First-principles data

Task: estimate the r2SCAN meta-GGA result for He trapped at a vacancy in Pd (space group Fm-3m) (vacancies in equilibrium, under 1 bar of He, if no compound forms) (remark: not checked against measurements; run without spin, though r2SCAN would give the crystal moments).
Answer: log10 of the equilibrium concentration of dissolved He in atoms per host atom at 100 °C -36.9, log10 of the equilibrium concentration of dissolved He in atoms per host atom at 400 °C -23.1 and log10 of the equilibrium concentration of dissolved He in atoms per host atom at 800 °C -16.6

Q: What does r²SCAN+rVV10 on rescaled r²SCAN geometries give for the He_{i} defect in Ni3Si (space group Pm-3m) (He partial pressure 1 bar, compound phases not considered) (remark: not checked against measurements)?
A: The log10 of the equilibrium concentration of dissolved He in atoms per host atom at 100 °C is -76.6, the log10 of the equilibrium concentration of dissolved He in atoms per host atom at 400 °C is -45.2 and the log10 of the equilibrium concentration of dissolved He in atoms per host atom at 800 °C is -30.6.